We ran r2SCAN+D3(BJ) on Cd₃Br₄Cl₂ [P1̄, No. 2] (-3.6% biaxial strain in (100), no Poisson relaxation) (remark: doubtful) and found that its reciprocal of the direction-averaged inverse hole effective mass is 1.141 m_e.

We ran WC on cubic double perovskite barium zinc tungstate (remark: doubtful) and found that its reciprocal of the direction-averaged inverse hole effective mass is 1.542 m_e.

We ran DFT-PBEsol on SiGe [P3m1, No. 156] and found that its reciprocal of the direction-averaged inverse hole effective mass is 0.137 m_e.

We ran MS2 on Sc₂BiAlO₆ [R3, No. 146] ([112̄0], [0001] shear strain component = +6.75%) and found that its reciprocal of the direction-averaged inverse hole effective mass is 2.384 m_e.

We ran DFT-PBE on GeSi₅ [P3m1, No. 156] (+1% [0001] uniaxial strain) and found that its reciprocal of the direction-averaged inverse hole effective mass is 0.192 m_e, its ΔE vs. the undeformed cell is 1.092 meV atom⁻¹ and its stress along the uniaxial loading direction (positive for tension) is 1.687 GPa.

We ran DFT-PBE on 21R-silicon carbide [R3m, No. 160] ((0001) biaxial strain, ε = +2.4%) and found that its reciprocal of the direction-averaged inverse hole effective mass is 0.504 m_e, its ΔE vs. the undeformed cell is 20.51 meV atom⁻¹ and its mean in-plane normal stress in the tension-positive convention is 12.51 GPa. In experiments on unstrained SiC (α, hexagonal, P63mc), the hole mass is 1 m_e.

We ran DFT (LDA) on InAl₂PAs₂ [Imm2, No. 44] and found that its reciprocal of the direction-averaged inverse hole effective mass is 0.165 m_e.

We ran DFT-PBE on β-Ge3N4 [P63/m] (+0.75% uniaxial strain along [1-100]) (remark: doubtful) and found that its reciprocal of the direction-averaged inverse hole effective mass is 6.155 m_e.

When In₄AlGaSe₃S₃ [Cm, No. 8] is calculated with PBE+D3(BJ), the reciprocal of the direction-averaged inverse hole effective mass is 0.428 m_e.

We ran DFT (r2SCAN) on GeSi₉ [Cm, No. 8] (under 6 GPa) and found that its reciprocal of the direction-averaged inverse hole effective mass is 0.217 m_e.

We ran DFT-PBE on HgZn₇SeTe₇ [Pm, No. 6] (+2% [001] uniaxial strain) and found that its reciprocal of the direction-averaged inverse hole effective mass is 0.161 m_e, its ΔE vs. the undeformed cell is 2.611 meV atom⁻¹ and its stress along the uniaxial loading direction (positive for tension) is 1.478 GPa.

When Mg₂HfZrO₆ [Fm3̄m, No. 225] is calculated with DFT-PBE (remark: doubtful), the reciprocal of the direction-averaged inverse hole effective mass is 1.642 m_e.